First-principles data

H2(ads) on Si-terminated t-MoSi2(112) with preadsorbed Si (16.9 nm⁻²), 1.24 nm² of surface per periodic cell; rev-vdW-DF2 (remark: the surface itself rearranges; the layer rearranges into a lower form than its reference; the layer has a lower arrangement that the search missed); H–H bond length in the adsorbate 0.75 Å
H2/TiN(100) with mixed N/Ti termination; rev-vdW-DF2; H–H bond length in the adsorbate 0.76 Å